Simulation summary

adsorbed Ir cluster of 3 atoms on alpha-cristobalite SiO2 (101) having 4.9 Si-H sites per nm², lowest-energy isomer located, incl. any surface reaction; rev-vdW-DF2 (remark: the same calculation in r2SCAN+rVV10 missed its lab check; may include a change of the surface itself; it reacts with the surface, and a lower structure may well be missing); per-atom dissociation energy of the supported cluster into isolated adatoms: 1.67 eV
a 4-atom Ru cluster on TiN(111), with a full layer of O in the places of the next N, and H on one O in three, lowest form found, unreacted with the surface; r2SCAN+rVV10 (remark: this method missed its lab check; rests on an intact structure that is metastable against reacting with the surface; its magnetic state differs between methods; an idealized termination); per-atom dissociation energy of the supported cluster into isolated adatoms: 1.58 eV; detachment energy of one atom to an isolated adatom: 2.15 eV; energy per metal atom referenced to the bulk phase of the metal: 3.38 eV; binding energy per atom relative to free atoms (positive = bound): 3.29 eV; fragmentation energy, N → 2 + 2 atoms, both fragments adsorbed: 3.18 eV
clean GaN(10-10) surface with an adsorbed Co_5 cluster, most stable cluster geometry obtained, surface reaction not included; r2SCAN+rVV10 (remark: this method missed its lab check; its magnetic state differs between methods); per-atom dissociation energy of the supported cluster into isolated adatoms: 0.74 eV; detachment energy of one atom to an isolated adatom: 1.16 eV; binding energy per atom relative to free atoms (positive = bound): 3.54 eV; fragmentation energy, N → 3 + 2 atoms, both fragments adsorbed: 1.12 eV
Ru_6 cluster on the clean α-Al2O3(0001) surface, most stable cluster geometry obtained, surface reaction not included; HSE06+D3(BJ)//r2SCAN+rVV10 (remark: the same calculation in r2SCAN+rVV10 missed its lab check; the flat form isn't level); per-atom dissociation energy of the supported cluster into isolated adatoms: 2.00 eV; binding energy per atom relative to free atoms (positive = bound): 3.65 eV; fragmentation energy, N → 4 + 2 atoms, both fragments adsorbed: 3.08 eV
Pt_2 on single-layer WSe2, most stable cluster geometry obtained, surface reaction not included; GGA-PBEsol (remark: the same calculation in r2SCAN+rVV10 missed its lab check; the flat form isn't level); per-atom dissociation energy of the supported cluster into isolated adatoms: 0.13 eV; detachment energy of one atom to an isolated adatom: 0.26 eV; energy per metal atom referenced to the bulk phase of the metal: 3.11 eV
clean GaAs(110) surface with an adsorbed Ni_2 cluster, lowest-energy isomer located, incl. any surface reaction; HSE06+D3(BJ)//r2SCAN+rVV10 (remark: the same calculation in r2SCAN+rVV10 missed its lab check; an atom lies within the surface; it reacts with the surface, and a lower structure may well be missing); per-atom dissociation energy of the supported cluster into isolated adatoms: -0.04 eV; binding energy per atom relative to free atoms (positive = bound): 2.88 eV
3-atom Mo cluster on β-Si3N4(0001) with 6.0 Si-H and 6.0 NH per nm², lowest-energy isomer located, incl. any surface reaction; r2SCAN+rVV10 (remark: this method missed its lab check; it reacts with the surface, and a lower structure may well be missing); per-atom dissociation energy of the supported cluster into isolated adatoms: 2.37 eV; energy per metal atom referenced to the bulk phase of the metal: 2.73 eV; binding energy per atom relative to free atoms (positive = bound): 3.26 eV
adsorbed Rh cluster of size n = 6 on Ru(0001), most stable cluster geometry obtained, surface reaction not included; RPBE (remark: the same calculation in r2SCAN+rVV10 missed its lab check); per-atom dissociation energy of the supported cluster into isolated adatoms: 0.39 eV; detachment energy of one atom to an isolated adatom: 0.71 eV; energy per metal atom referenced to the bulk phase of the metal: 0.22 eV; binding energy per atom relative to free atoms (positive = bound): 4.76 eV; fragmentation energy, N → 3 + 3 atoms, both fragments adsorbed: 1.05 eV
a 2-atom Ru cluster on Mo(110), with half a layer of O in threefold hollows (2×1), lowest form found, including any reaction with the surface; r2SCAN+rVV10 (remark: this method missed its lab check; may include a change of the surface itself; it reacts with the surface, and a lower structure may well be missing); per-atom dissociation energy of the supported cluster into isolated adatoms: 0.63 eV; energy per metal atom referenced to the bulk phase of the metal: 1.35 eV; binding energy per atom relative to free atoms (positive = bound): 5.32 eV
a 2-atom Cu cluster on Pt(111), lowest form found, unreacted with the surface; RPBE (remark: the same calculation in r2SCAN+rVV10 missed its lab check); per-atom dissociation energy of the supported cluster into isolated adatoms: 0.02 eV; detachment energy of one atom to an isolated adatom: 0.05 eV; energy per metal atom referenced to the bulk phase of the metal: 0.23 eV; binding energy per atom relative to free atoms (positive = bound): 2.81 eV
Bi_2 on single-layer MoS2, most stable cluster geometry obtained, surface reaction not included; GGA-PBEsol (remark: the same calculation in r2SCAN+rVV10 missed its lab check); per-atom dissociation energy of the supported cluster into isolated adatoms: 1.32 eV; detachment energy of one atom to an isolated adatom: 2.64 eV; binding energy per atom relative to free atoms (positive = bound): 1.65 eV
a 5-atom Cu cluster on Ti(0001), lowest form found, unreacted with the surface; RPBE (remark: the same calculation in r2SCAN+rVV10 missed its lab check; a larger cell may hold a lower, longer shape; the slab's magnetism may be an artefact); per-atom dissociation energy of the supported cluster into isolated adatoms: 0.18 eV; detachment energy of one atom to an isolated adatom: 0.20 eV; energy per metal atom referenced to the bulk phase of the metal: -0.18 eV; binding energy per atom relative to free atoms (positive = bound): 3.21 eV; fragmentation energy, N → 3 + 2 atoms, both fragments adsorbed: 0.23 eV
a 2-atom Mn cluster on W(110), lowest form found, unreacted with the surface; RPBE (remark: the same calculation in r2SCAN+rVV10 missed its lab check); per-atom dissociation energy of the supported cluster into isolated adatoms: 0.10 eV; detachment energy of one atom to an isolated adatom: 0.20 eV; binding energy per atom relative to free atoms (positive = bound): 3.15 eV
W_6 on Si(111):CH3, one CH3 per outermost Si atom, most stable cluster geometry obtained, surface reaction not included; GGA-PBEsol (remark: the same calculation in r2SCAN+rVV10 missed its lab check; rests on an intact structure that is metastable against reacting with the surface); per-atom dissociation energy of the supported cluster into isolated adatoms: 5.21 eV; detachment energy of one atom to an isolated adatom: 6.96 eV; fragmentation energy, N → 4 + 2 atoms, both fragments adsorbed: 8.44 eV; fragmentation energy, N → 3 + 3 atoms, both fragments adsorbed: 8.97 eV
a 2-atom Ta cluster on bare β-Mo2N(001), lowest form found, unreacted with the surface; GGA-PBEsol (remark: the same calculation in r2SCAN+rVV10 missed its lab check; rests on an intact structure that is metastable against reacting with the surface); per-atom dissociation energy of the supported cluster into isolated adatoms: 0.22 eV; detachment energy of one atom to an isolated adatom: 0.43 eV; energy per metal atom referenced to the bulk phase of the metal: 1.65 eV; binding energy per atom relative to free atoms (positive = bound): 7.28 eV
titanium cluster (n = 3) on a bare TaN(100) substrate in the distorted cubic phase, most stable cluster geometry obtained, surface reaction not included; r2SCAN+rVV10 (remark: this method missed its lab check; rests on an intact structure that is metastable against reacting with the surface; the slab's magnetism may be an artefact; a soft, vacancy-free slab, unlike the real crystal); per-atom dissociation energy of the supported cluster into isolated adatoms: 0.66 eV; detachment energy of one atom to an isolated adatom: 0.90 eV; energy per metal atom referenced to the bulk phase of the metal: 0.76 eV; binding energy per atom relative to free atoms (positive = bound): 4.11 eV